Computed values

At the hybrid DFT (HSE06) level, a Sn atom occupying a Bi lattice site in LaBi<sub>2</sub>O<sub>4</sub>I [P4/mmm, No. 123] (sublattice concentration 1/8) (remark: doubtful) shows a calculated largest spacing between adjacent energy levels near the Fermi level of 0.873 eV.
According to r²SCAN+D3(BJ)-ATM, a neutral Hf-on-Al antisite defect (site 2 of 2) in Sr<sub>3</sub>Al<sub>2</sub>Hf<sub>3</sub>O<sub>12</sub> [R3, No. 146] (relative to the pure elements, supercell of 40 atoms) (remark: doubtful: it includes the strain energy of another functional's geometry) has a defect formation enthalpy ΔH<sub>f</sub> of 0.6 eV.
At the hybrid DFT (HSE06) level, a (010)-oriented slab of Li<sub>2</sub>TlCl<sub>3</sub> (around 8 Å in thickness, indices relative to the ordered structure's axes, outermost Tl exchanged for Cs) shows an ionization potential (IP) of 6.4 eV.
At the DFT (PBEsol) level, ZnAs<sub>2</sub>(001) surface [P4<sub>3</sub>2<sub>1</sub>2, No. 96] (4.8 Å thick layer) shows a specific surface energy of 0.4 J/m2.